Pb12O17 in P1, No. 1 by DFT (r2SCAN) => E_form -1.11 eV/atom
Y3ThPa3Ge2Si11 in Pm by DFT (r2SCAN) => mean atomic volume 19.7 A^3/atom
PaN in Fm-3m by DFT (r2SCAN) => net magnetic moment μ 0.00 μB/atom
MgTe2 in Pbca by r2SCAN+rVV10 => hydrogenic donor binding energy 46.0 meV, a_B* of a hydrogen-like donor 12.5 Å, total (electronic + ionic) dielectric constant ε_0 for screening of a point charge 12.4
A-type La2O3(11-22) slab by DFT (r2SCAN) => surface energy γ 1.00 J m⁻²
BiSbSiO6 in P312 by DFT (r2SCAN) => crystallographic density D_x 6.90 g cm⁻³, decomposition energy (negative if stable) 78 meV atom⁻¹, cohesive energy (E_coh) 4.89 eV/atom
Cu24Al7Sn in Pm-3m by DFT (r2SCAN) => crystallographic density D_x 7.72 g cm⁻³, decomposition energy (negative if stable) 27 meV atom⁻¹, cohesive energy (E_coh) 3.96 eV/atom, density of states at the Fermi level 0.28 per eV per atom
ThAl8CdCu6O24(210) slab in Pm-3, No. 200 by DFT (r2SCAN) (remark: may be polar) => surface energy γ 1.88 J m⁻²